With HSE06, we obtain for YSi2 (yttrium disilicide) (Fddd) a DOS within ~0.4 eV of EF of 0.329 states/eV per atom.
Calculations on SrPd4In (F-43m) with PBEsol yield a DOS within ~0.4 eV of EF of 0.446 states/eV per atom, a Voigt–Reuss–Hill shear modulus of 37.17 GPa, an E_VRH of 100.8 GPa, a c11 of 159.5 GPa, a c12 of 95.45 GPa and a c44 of 41.04 GPa.
Calculations on a neutral W antisite on the Ti site (W_Ti) (14-fold site) in Ti3W (Cmcm) (supercell size: 32 atoms) with PBEsol yield a DOS within ~0.4 eV of EF of 1.498 states/eV per atom.
Calculations on Zr incorporated on the Sr sublattice (Zr_Sr) in Sr2HfAlO6 (Fm-3m) (1 out of 8) with HSE06 yield a DOS within ~0.4 eV of EF of 0.331 states/eV per atom.